## Nb6Mo5Mn in Immm, (001) surface, 20.2 Å film
HSE results
WF: 4.6 eV

## Sr2P in #166, (10-11) face, 11.2 Å slab
BLYP results
WF: 2.1 eV